Calculated properties

Ba2LuUO6 (space group I4/m) by HSE06 => computed energy band gap 4.1 eV
AlZn2Rh4Ti (space group P4/mmm, no. 123) by r2SCAN => elastic stiffness constant C11 349 GPa, elastic stiffness constant C12 124 GPa, elastic stiffness constant C13 157 GPa, elastic stiffness constant C33 318 GPa, elastic stiffness constant C44 109 GPa, elastic stiffness constant C66 91.1 GPa
C4H14Br4N2Sn (space group P21/c, no. 14) by r2SCAN+SOC => spin splitting of the valence band 0.00 meV, k-linear spin-splitting coefficient of the valence band 0.00 eV Å, spin splitting of the conduction band 0.00 meV, SOC-induced spin-splitting parameter α (conduction band) 0.00 eV Å
CaFr2Br4 (space group I4/mmm, no. 139) by HSE06 => computed energy band gap 5.3 eV
Al2CaSiO6 (space group C2, no. 5) by r2SCAN => Al 3p electron count per atom (filled states) 0.7, centroid of the occupied Al 3p PDOS (E_VBM = 0) -3.91 eV, Si 3p electron count per atom (filled states) 0.9, centroid of the occupied Si 3p PDOS (E_VBM = 0) -4.78 eV, O 2p electron count per atom (filled states) 5.2, centroid of the occupied O 2p PDOS (E_VBM = 0) -2.78 eV
RuLa4Ca (space group P21/m, no. 11) by r2SCAN => main component V_zz of the EFG tensor at Ru -6.19 ×10²¹ V/m², η_Q(Ru) 0.88, modulus of the ruthenium nuclear quadrupole coupling e²Qq/h 68.8 MHz, highest Ru NQR frequency 18.6 MHz
BaMgIn2Ga2 (space group P-3m1) by r2SCAN => Ba 5p electron count per atom (filled states) 5.9, barycentre of the filled part of the Ba 5p band referenced to the Fermi energy -13.85 eV, In 5s electron count per atom (filled states) 1.2, barycentre of the filled part of the In 5s band referenced to the Fermi energy -5.51 eV, In 5p electron count per atom (filled states) 2.4, barycentre of the filled part of the In 5p band referenced to the Fermi energy -2.99 eV
Al4CuPd3Y2 (space group P-4m2, no. 115) by r2SCAN => ħω_p (intraband, unscreened) 5.31 eV, lowest of the three principal unscreened plasma energies 4.55 eV, lowest volume plasmon energy E_p 14.03 eV, negative of the ratio of the real to the imaginary part of the permittivity at 633 nm 1.4, solar absorptivity of the opaque material 30 %, visible light transmission (VLT) through a 10 nm film 47 %